Formula, System, Theory, Remark, "Hf 4f7/2 core-level binding energy (CLBE, from the surface's pre-adsorption vacuum level, aligned to one measured peak) [eV]"
"hydroxylated monoclinic HfO2(-111), with 2.3 terminal OH and 2.3 bridging OH per nm²", "surface Hf atom (bonded to 6 O, and to N of the adsorbate; 1.8 Å below the adsorbate-free surface's top heavy atom; one of 2 alike) beside reacted Sn(NMe2)4 (turned into C8H25N4Sn (with H from the slab, on Hf and O)), coverage 0.76 per nm²", HSE06 ΔSCF on r2SCAN+rVV10 geometries, "its lab check passed, but had no case like this; its calibration, in a metal, may not carry over; other products may be lower; less sure for a transition metal in a compound", 21.48
OH-terminated α-cristobalite SiO2(101) bearing 4.9 single Si–OH groups per square nanometer, "Hf atom (in AlCl3HHfO2; bonded to O and 3 Cl, and to O of the surface) of the adsorbed product of the step Al-O-H* + HfCl4 → Al-O-HfCl3* + HCl (earlier: AlMe3 monomer binds at O-H and loses Me as CH4, then H2O replaces the grafted group's Me with OH, releasing CH4 (twice)), surface coverage 0.61 nm⁻²", r2SCAN ΔSCF on r2SCAN+rVV10 geometries, "its lab check passed, but had no case like this; its calibration, in a metal, may not carry over; the product may have lower forms; less sure for a transition metal in a compound", 22.90